| Compound | Space group | System | Functional | Remark | Defect formation energy [eV] |
|---|---|---|---|---|---|
| VNbTaN3 | P3m1, trigonal | neutral niobium antisite on the vanadium site (Nb(V)), 24-atom supercell, referenced to the pure elements | PBE | doubtful: it includes the strain energy of another functional's geometry | 0.37 |
| ordered Hf0.75Ti0.25N | Pm-3m, cubic | neutral vacancy on the titanium sublattice (V(Ti)), 32-atom supercell, referenced to the pure elements | PET-OMAD-S (machine-learned potential) | - | 2.14 |
| NiCu2 | Immm | neutral Ni vacancy, 27-atom cell, Cu-rich | r²SCAN | - | 1.13 |
| PtLaSb | F-43m, cubic | neutral vacancy on the antimony sublattice (V(Sb)), 24-atom supercell, referenced to the pure elements | SevenNet-0 (machine-learned potential) | - | 2.16 |